First-principles data

FrPbSb [C2/m, #12] by HSE06 hybrid DFT -> calculated energy gap 0.0 eV
TiCu9 [C2/m] by GGA-PBEsol -> V/N 12 Å³/atom
SnGe5Se3Te3 [Cm], neutral Se-on-Ge antisite (site 5 of 5), 36-atom cell, from the pure elements by GGA-PBEsol (remark: doubtful) -> E_form 1.0 eV
BaMgSi [Pnma, #62], point defect Al_Mg, substituted fraction x = 1/8 by GGA-PBEsol -> a 8.091 Å, b-axis length 4.682 Å, unit-cell parameter c 8.321 Å, ⟨d_NN⟩ (dopant site, 4-fold coordination) 2.749 Å, relative variation of the volume per atom -1.505 %